{"compound": "one Fe atom on free-standing monolayer 1H-MoS2 with two S vacancies, one in each face and as close as they can be", "method": "HSE06+rVV10 on r2SCAN+rVV10 geometries", "remark": "the same calculation in r2SCAN+rVV10 missed its lab check", "binding strength at the deepest site, measured from the isolated atom (positive if bound) [eV]": 3.22, "saddle-point energy for permeation relative to the free atom [eV]": 0.12, "most favourable site energy, adatom on the perfect sheet taken as zero [eV]": -2.19, "energy difference between the penetration transition state and an adatom on the pristine sheet, positive if the transition state is higher [eV]": 1.16}
{"compound": "tetragonal (P42/nmc) phase of Hf0.5Zr0.5O2 doped with Co on 9.38% of cation sites, with 4.69% of the O sites vacant for charge compensation", "system": "stress-free, one quasi-random Zr15Hf14Co3O61 cell", "method": "HSE06", "remark": "not checked against measurements; the tetragonal cell is distorted, and is tetragonal only on average", "smallest of the three pseudocubic lattice parameters [Å]": 5.069, "intermediate pseudo-cubic cell parameter [Å]": 5.077, "longest pseudocubic lattice parameter [Å]": 5.156}